Calculated properties

O(2×2)/Ru(0001) surface with hcp-site O at 1/4 ML coverage, surface Ru atom (bonded to H, O and 9 Ru; 1.2 Å below the adsorbate-free surface's top heavy atom; one of 2 alike) beside reacted SiH2(NEt2)2 (split into C8H20N2Si (on O and Ru) and 2 × H (on Ru)), adsorbate coverage of 0.57 per nm²
functional: r²SCAN on r²SCAN+rVV10 geometries
remark: other products may be lower
net Bader charge of the ruthenium atom in the ground state: 0.16 e
q_Bader(Ru) with the core hole (hole charge included): -0.15 e
spread of the Ru 3d5/2 initial-state shifts across like atoms (highest minus lowest): 0.06 eV